{"compound": "AlTe (aluminium monotelluride)", "space_group": "Fm-3m, #225", "method": "r2SCAN+SOC", "DOS near E_F (about ±0.2 eV) [states/eV per atom]": 0.447, "Fermi velocity averaged over the Fermi surface [10⁵ m/s]": 9.614}
{"compound": "TiRuAu2", "space_group": "P4/mmm", "method": "OFR2", "DOS near E_F (about ±0.2 eV) [states/eV per atom]": 0.396, "Fermi velocity averaged over the Fermi surface [10⁵ m/s]": 2.400}
{"compound": "RuRhPt2Al4", "space_group": "P4mm, #99", "method": "hybrid DFT (HSE06)", "DOS near E_F (about ±0.2 eV) [states/eV per atom]": 0.192}
{"compound": "Hf4Al2CN", "space_group": "P-3m1, #164", "method": "hybrid DFT (HSE06)", "DOS near E_F (about ±0.2 eV) [states/eV per atom]": 0.273}
{"compound": "ZnTi5", "space_group": "P-6m2, #187", "method": "rVV10", "DOS near E_F (about ±0.2 eV) [states/eV per atom]": 1.016}
{"compound": "MnCu2Ga", "space_group": "P4/mmm", "method": "r2SCAN-L", "remark": "not the ground state", "DOS near E_F (about ±0.2 eV) [states/eV per atom]": 0.654, "Fermi velocity averaged over the Fermi surface [10⁵ m/s]": 4.343, "electron spin polarization in an energy window around E_F [%]": -36.18, "maximum spin magnetic moment on a single atom [μB]": 3.360}
{"compound": "V5Ni", "space_group": "Cmmm, #65", "system": "on the lattice of V5Pt", "method": "DFT (r2SCAN)", "DOS near E_F (about ±0.2 eV) [states/eV per atom]": 1.162}
{"compound": "BaIr2Cu", "space_group": "R3m, #160", "method": "DFT (PBEsol)", "DOS near E_F (about ±0.2 eV) [states/eV per atom]": 1.046, "Fermi velocity averaged over the Fermi surface [10⁵ m/s]": 2.493}
{"compound": "NbV2Al3", "space_group": "C2/m, #12", "method": "DFT (PBEsol)", "DOS near E_F (about ±0.2 eV) [states/eV per atom]": 0.593}
{"compound": "cubic HfV2", "space_group": "Fd-3m", "system": "on the lattice of TaV2", "method": "hybrid DFT (HSE06)", "DOS near E_F (about ±0.2 eV) [states/eV per atom]": 1.470}
{"compound": "Si4GeSn3", "space_group": "Cmm2, #35", "system": "+4.5% biaxial strain in the (001) plane", "method": "DFT (PBEsol)", "DOS near E_F (about ±0.2 eV) [states/eV per atom]": 0.062, "ΔE vs. the undeformed cell [meV/atom]": 31.26, "average in-plane stress (tensile positive) [GPa]": 4.119}
{"compound": "BaPdRhGe2", "space_group": "I-4m2, #119", "system": "on the lattice of BaCoRhGe2", "method": "TPSS", "DOS near E_F (about ±0.2 eV) [states/eV per atom]": 0.639}
{"compound": "IrRh7", "space_group": "Fm-3m, #225", "method": "HISS", "DOS near E_F (about ±0.2 eV) [states/eV per atom]": 0.756}
{"compound": "δ-AuSn", "method": "DFT (PBEsol)", "DOS near E_F (about ±0.2 eV) [states/eV per atom]": 0.321, "Fermi velocity averaged over the Fermi surface [10⁵ m/s]": 11.41}
{"compound": "RuB (ruthenium monoboride)", "space_group": "P63/mmc, #194", "method": "DFT (PBEsol)", "DOS near E_F (about ±0.2 eV) [states/eV per atom]": 0.248, "Fermi velocity averaged over the Fermi surface [10⁵ m/s]": 6.837, "direction-averaged Drude plasma frequency [eV]": 5.637, "free-carrier plasma energy in the ab plane [eV]": 6.605, "unscreened plasma frequency along c [eV]": 2.842, "ρ_0λ averaged over transport directions [10⁻¹⁶ Ω m²]": 11.04}
{"compound": "Zr2NbRh", "space_group": "P4/mmm, #123", "method": "DFT (PBEsol)", "DOS near E_F (about ±0.2 eV) [states/eV per atom]": 1.002, "Fermi velocity averaged over the Fermi surface [10⁵ m/s]": 3.684, "direction-averaged Drude plasma frequency [eV]": 5.194, "free-carrier plasma energy in the ab plane [eV]": 5.633, "unscreened plasma frequency along c [eV]": 4.178, "ρ_0λ averaged over transport directions [10⁻¹⁶ Ω m²]": 8.816}
{"compound": "Pd4ZnCuAl2", "space_group": "Cmmm, #65", "method": "DFT (r2SCAN)", "DOS near E_F (about ±0.2 eV) [states/eV per atom]": 0.330}
{"compound": "MgCoGe", "space_group": "P4/nmm", "system": "+1.5% biaxial strain in the (001) plane, other dimensions held", "method": "DFT (r2SCAN)", "DOS near E_F (about ±0.2 eV) [states/eV per atom]": 0.558, "ΔE vs. the undeformed cell [meV/atom]": 5.375, "average in-plane stress (tensile positive) [GPa]": 3.470}
{"compound": "Cr3FeAl4", "space_group": "P4/mmm, #123", "method": "MS-B86bl", "remark": "not the ground state", "DOS near E_F (about ±0.2 eV) [states/eV per atom]": 0.531, "electron spin polarization in an energy window around E_F [%]": -62.65, "maximum spin magnetic moment on a single atom [μB]": 2.711}
{"compound": "Hf2CoSn3", "space_group": "Cmmm, #65", "method": "DFT-LDA", "DOS near E_F (about ±0.2 eV) [states/eV per atom]": 0.792}
{"compound": "HfRu2P2", "space_group": "I4/mmm, #139", "method": "DFT (PBEsol)", "DOS near E_F (about ±0.2 eV) [states/eV per atom]": 0.338}
{"compound": "InGaTe", "space_group": "P3m1, #156", "system": "-2% uniaxial strain along [0001]", "method": "HISS+SOC", "DOS near E_F (about ±0.2 eV) [states/eV per atom]": 0.221, "Fermi velocity averaged over the Fermi surface [10⁵ m/s]": 7.440, "ΔE vs. the undeformed cell [meV/atom]": 0.527, "uniaxial stress σ (positive in tension) [GPa]": -0.209}
{"compound": "NbNiAs", "space_group": "P-62m", "method": "DFT-LDA", "DOS near E_F (about ±0.2 eV) [states/eV per atom]": 0.628}
{"compound": "TiNbZn2", "space_group": "P4/mmm", "system": "-1% uniaxial strain along [100]", "method": "DFT (PBEsol)", "DOS near E_F (about ±0.2 eV) [states/eV per atom]": 0.680, "Fermi velocity averaged over the Fermi surface [10⁵ m/s]": 3.838, "ΔE vs. the undeformed cell [meV/atom]": 0.571, "uniaxial stress σ (positive in tension) [GPa]": -1.210}
{"compound": "MgZrCo4", "space_group": "F-43m, #216", "method": "AM05", "DOS near E_F (about ±0.2 eV) [states/eV per atom]": 1.322, "electron spin polarization in an energy window around E_F [%]": -49.80, "maximum spin magnetic moment on a single atom [μB]": 0.845}
{"compound": "ScNi2In", "space_group": "Fm-3m, #225", "method": "DFT (PBEsol)", "DOS near E_F (about ±0.2 eV) [states/eV per atom]": 0.604, "Fermi velocity averaged over the Fermi surface [10⁵ m/s]": 4.940, "direction-averaged Drude plasma frequency [eV]": 5.330, "ρ_0λ averaged over transport directions [10⁻¹⁶ Ω m²]": 9.069}
{"compound": "TiV2RuN2", "space_group": "Imm2", "method": "DFT-LDA", "DOS near E_F (about ±0.2 eV) [states/eV per atom]": 0.655}
{"compound": "NiTa7", "space_group": "P4/mmm, #123", "method": "DFT (PBEsol)", "DOS near E_F (about ±0.2 eV) [states/eV per atom]": 0.672, "G_H [GPa]": 77.17, "aggregate Young's modulus Y (VRH) [GPa]": 206.3, "C11 [GPa]": 319.3, "C12 [GPa]": 158.0, "C13 [GPa]": 164.7}
{"compound": "HfTa3P4", "space_group": "Pm-3m, #221", "method": "DFT-LDA", "remark": "doubtful", "DOS near E_F (about ±0.2 eV) [states/eV per atom]": 0.679}
{"compound": "ZrZnAg", "space_group": "P4/nmm, #129", "method": "DFT (PBEsol)", "DOS near E_F (about ±0.2 eV) [states/eV per atom]": 0.597, "G_H [GPa]": 37.15, "aggregate Young's modulus Y (VRH) [GPa]": 100.2, "C11 [GPa]": 137.1, "C12 [GPa]": 83.95, "C13 [GPa]": 103.1}
{"compound": "WGe2 (tungsten digermanide)", "space_group": "I4/mmm, #139", "system": "+1% biaxial strain in the (001) plane", "method": "WC+SOC", "DOS near E_F (about ±0.2 eV) [states/eV per atom]": 0.274, "Fermi velocity averaged over the Fermi surface [10⁵ m/s]": 4.157}
{"compound": "Rh3NiGa2", "space_group": "P-3m1", "method": "LDA (VWN)", "DOS near E_F (about ±0.2 eV) [states/eV per atom]": 1.098, "maximum spin magnetic moment on a single atom [μB]": 0.000}